At the DFT-r2SCAN level, Sc2AlB2 [Cmmm] shows a formation energy of -0.69 eV/atom.
At the DFT-PBE level, β-NaFeO2-type magnesium tin nitride shows a magnetization M of 0.00 Bohr magnetons per atom.